Computed values

Calculations on a neutral vacant cobalt site (site 1 of 4) in intermetallic TiTa2NbCo8 in Pmm2, orthorhombic (24-atom supercell, referenced to the pure elements) with r2SCAN+rVV10 (remark: doubtful: it includes the strain energy of another functional's geometry) yield a defect formation energy of 2.37 eV. Calculations on As3PS2Te4 in Cm, monoclinic with r2SCAN+D3(BJ) yield a cell volume per atom of 25.5 Å^3/atom. Calculations on Ru5Rh2Al7 in P2/m with AM05 yield an electronic density of states near the Fermi level (within about 0.4 eV) of 0.617 states/eV per atom. Calculations on the (100) surface plane of ordered Si0.5Sn0.5 in Pmna, orthorhombic (film thickness: 8.3 Å, termination: H) with HSE06 yield a theoretical bandgap of 1.31 eV.